monoclinic PuMn2Li3S6 (space group C2/m, monoclinic); r²SCAN; Mn-site μ_spin magnitude (incl. SOC) 4.05 μB; Pu-site μ_spin magnitude (incl. SOC) 3.95 μB; net spin magnetisation including spin-orbit coupling 12.84 μB per formula unit
Li2Ac3OsO9 (space group P-3m1); r²SCAN; Os-site μ_spin magnitude (incl. SOC) 0.46 μB; net spin magnetisation including spin-orbit coupling 0.95 μB per formula unit
orthorhombic NiCuTe3 (space group Cmc21, orthorhombic); r²SCAN; Ni-site μ_spin magnitude (incl. SOC) 0.57 μB
rhombohedral Pa3LiRb3S8 (space group R-3m, rhombohedral); r2SCAN+rVV10; Pa-site μ_spin magnitude (incl. SOC) 0.74 μB; net spin magnetisation including spin-orbit coupling 2.72 μB per formula unit
tetragonal GaPtRhFe (space group I-4m2, tetragonal); r²SCAN; Fe-site μ_spin magnitude (incl. SOC) 3.37 μB; Rh-site μ_spin magnitude (incl. SOC) 0.52 μB; Pt-site μ_spin magnitude (incl. SOC) 0.26 μB; net spin magnetisation including spin-orbit coupling 4.04 μB per formula unit
monoclinic NpAg3Se4 (space group C2/m, monoclinic); r²SCAN; Np-site μ_spin magnitude (incl. SOC) 2.91 μB; net spin magnetisation including spin-orbit coupling 2.76 μB per formula unit
orthorhombic PtPdCo2 (space group Cmmm, orthorhombic); r²SCAN; Co-site μ_spin magnitude (incl. SOC) 2.18 μB; Pd-site μ_spin magnitude (incl. SOC) 0.37 μB; Pt-site μ_spin magnitude (incl. SOC) 0.39 μB; net spin magnetisation including spin-orbit coupling 4.84 μB per formula unit
orthorhombic PaRaO3 (space group Pnma, orthorhombic); r²SCAN; Pa-site μ_spin magnitude (incl. SOC) 0.72 μB